First-principles data

Ta3NbC4 (space group Pmm2), +1.5% uniaxial strain along [001] by PBEsol → density of states within about 0.2 eV of the Fermi level 0.862 states/eV per atom
SnZrSrPbO6 (space group No. 216) by PBEsol → volume 13.8 Å³ per atom